## an O vacancy with added 2 H near the interface of amorphous SiO2 on amorphous InGaZnO4, 6.4 Å into the amorphous InGaZnO4 from interface 1
DFT-r2SCAN results
remark: one site in one model; one charge is only metastable; the glass itself may hold the carrier; the passivant doesn't stay bonded at the defect; includes a wider rearrangement of the stack; an unsure charge correction; its depth differs with its charge; the same calculation in HSE06 missed its lab check
trap energy E_T − E_V for the +4/+2 transition, with respect to the a-InGaZnO4 valence band: 1.85 eV

## a single F adatom on bare θ-TaN(0001), ending in Ta
transition-state theory on rev-vdW-DF2 results
remark: the same calculation in r2SCAN+rVV10 missed its lab check on barriers
hop frequency per pathway in the easiest direction at 25 °C: 180000 s⁻¹
hop frequency per pathway in the easiest direction at 100 °C: 5.9e+06 s⁻¹
hop frequency per pathway in the easiest direction at 250 °C: 3.1e+08 s⁻¹
hop frequency per pathway in the easiest direction at 400 °C: 2.8e+09 s⁻¹

## c-ZrO2 (111) slab in vacuum (Fm-3m, 2 cation layers), symmetry-restricted, without adsorbates
r²SCAN+rVV10 results
remark: not checked against measurements; keeps its phase only while its symmetry is held
surface stress component parallel to the 7.18 Å lattice vector (positive = tensile): 5.21 N/m
diagonal component of the surface stress tensor perpendicular to the 7.18 Å lattice vector (tension taken as positive): 5.20 N/m
surface shear stress magnitude along the 7.18 Å cell vector: 0.00 N/m

## amorphous indium-zinc oxide (1:1 In:Zn), In atom (with a share of the trapped electrons; neighbours O at 2.13, 2.21, 2.29 and 2.36 Å; nearest metal Zn at 2.83 Å; 1.67 Å from the defect) at an O vacancy (charge 0; the missing O was bonded to 2 In and 1 Zn; nearest metals Zn at 1.7 Å, In at 1.7 Å, In at 2.1 Å, In at 3.2 Å and In at 3.4 Å)
HSE06 ΔSCF on r²SCAN geometries results
remark: not checked against measurements; a learned potential made the glass
In 3d core-level binding energy shift relative to the In average in the defect-free film: -0.11 eV

## SiMe2(NMe2)2 adsorbed on amorphous Si3N4 with 4.3 NH2 and 4.3 NH per nm², associative (non-dissociative) adsorption at 0.86 nm⁻²
r²SCAN+rVV10 results
remark: one small patch, and a learned potential made the glass; the surface is metastable, as it has a lower form
deformation energy of the substrate: 0.07 eV
adsorbate preparation energy: 0.14 eV
adsorbate-surface interaction energy E_int at the adsorbed geometry: -0.95 eV
nonlocal dispersion contribution to the adsorption energy: -0.52 eV

## Gd-doped, O-deficient tetragonal ZrO2 (P42/nmc) with Gd on 6.25% of cation sites and compensating vacancies on 1.56% of O sites, coherent with the (001) plane of the polar phase at 0% biaxial strain, in its own most stable orientation, one SQS supercell (Zr30Gd2O63)
DFT-PBEsol results
remark: not checked against measurements
shortest pseudocubic lattice parameter: 5.077 Å
second-longest pseudocubic lattice parameter: 5.084 Å
largest pseudocubic lattice parameter: 5.262 Å

## the reaction cyclo[C(CH2CH3)(SiI)CHCHCHCH]* → (EtCp)* + SiI* on Si-terminated NiSi2(111)
optB88-vdW//rev-vdW-DF2 results
remark: the same calculation in rev-vdW-DF2 missed its lab check
E_TS − E_IS, with the adsorbed reactant as initial state: 0.65 eV

## IGZO (#160), gallium-site arsenic, ordered structure, neutral charge state, defect concentration 1×10²⁰ cm⁻³
HSE06 (partly with r²SCAN force constants) + T-matrix and Boltzmann transport results
remark: the same calculation in r2SCAN missed its lab check; the real, disordered material conducts heat much less well
⟨τ_ph-def⁻¹⟩ at 0.5 THz (mass difference only): 3e-05 ns⁻¹
⟨τ_ph-def⁻¹⟩ at 1 THz (mass difference only): 0.00047 ns⁻¹
⟨τ_ph-def⁻¹⟩ at 1.5 THz (mass difference only): 0.0025 ns⁻¹
⟨τ_ph-def⁻¹⟩ at 2 THz (mass difference only): 0.0077 ns⁻¹
⟨τ_ph-def⁻¹⟩ at 3 THz (mass difference only): 0.013 ns⁻¹
⟨τ_ph-def⁻¹⟩ at 4 THz (mass difference only): 0.13 ns⁻¹

## Co native oxide surface model: wurtzite CoO(0001), 5.7 OH/nm², all bridging, reaction [C2H3O2]* + HfCl4 → Cl* + [C2H3O2]HfCl3* at a full inhibitor layer of acetic acid (bound by AcOH + OH* → C2H3O2* + H2O; 5.7 per nm²), 1.40 nm² slab cell, gas phase at 10 Pa
transition-state theory on r²SCAN+rVV10 results
remark: not checked against measurements; a higher saddle may lie on the way; an unconfirmed saddle; in the adsorbed product the ligand only bridges to the surface; with estimated vibrations
decadic logarithm of the reverse reaction rate constant, k in s⁻¹, at 250 °C: 0.6

## HfO2 (Pca21), vacancy of Hf, net spin 0 μB at charge -2 and 1 μB at charge -3, in a metastable form at charge -2
HSE06 + one-dimensional multiphonon theory results
remark: a lower electronic state was found; one charge is never the lowest (negative U); the carrier changes its orbital on the way; one vibration describes it poorly; other routes probably dominate; such values missed their lab check badly, and real capture can be far faster
hole capture cross-section σ_p at 300 K via direct multiphonon emission, defect charge q = -3 before capture: 4.5e-17 cm²
hole capture cross-section σ_p at 150 K via direct multiphonon emission, defect charge q = -3 before capture: 4.5e-18 cm²
hole capture cross-section σ_p at 450 K via direct multiphonon emission, defect charge q = -3 before capture: 1.2e-16 cm²
nonradiative hole capture coefficient at 300 K, direct multiphonon emission, for a centre initially in charge state -3: 2.8e-10 cm³/s
apparent activation energy E_σ for hole capture at charge -3, from the cross-section near 300 K: 0.07 eV

## a-Ga2O3, O atom (neighbours Ga at 1.85 Å (which has 4 O), Ga at 1.89 Å (5 O), Ga at 2.04 Å (5 O); 2.37 Å from the defect) at an O vacancy (charge +2; the missing O was bonded to 3 Ga; nearest metals Ga at 2.1 Å, Ga at 2.1 Å, Ga at 2.3 Å, Ga at 2.7 Å and Ga at 3.1 Å)
r²SCAN ΔSCF results
remark: not checked against measurements; a learned potential made the glass; without the cell's charged background, about 0.2 eV higher per unit of positive charge
O 1s core-level binding energy shift relative to the O average in the defect-free film: 0.22 eV

## the gas-phase dissociative electron attachment e⁻ + LaO(OH) → LaO + OH⁻
ωB97M-V//ωB97X-D3(BJ) results
remark: not checked against measurements
0 K thermochemical threshold energy: 3.09 eV

## the gas-phase ion-pair formation e⁻ + BF(OH)2 → BF(OH)⁺ + OH⁻ + e⁻
B2GP-PLYP-D3(BJ)//ωB97X-D3(BJ) results
remark: not checked against measurements
0 K thermochemical threshold energy: 12.14 eV

## gas-phase dissociative ionization e⁻ + SiCpMe → SiCp⁺ + CH3 + 2 e⁻
PBE0-D3(BJ)//ωB97X-D3(BJ) results
remark: not checked against measurements
0 K thermochemical threshold energy: 7.86 eV

## zinc-blende-type AlN alloyed with Mg and Si at cation fractions of 12.5% and 12.5%, respectively, zero external stress, random alloy modelled by one Al36Mg6Si6N48 SQS
r²SCAN+rVV10 results
effective number of nearest neighbors of Al: 3.9
mean bond length around Al: 1.888 Å
effective number of nearest neighbors of Si: 3.9
mean bond length around Si: 1.770 Å
effective number of nearest neighbors of Mg: 4.0
mean bond length around Mg: 2.030 Å

## adsorbed Ti monomer on clean α-Al2O3(0001), no reaction with the surface
DFT-PBEsol results
remark: the same calculation in r2SCAN+rVV10 missed its lab check
E_bind vs. free atom (> 0 if bound): 3.62 eV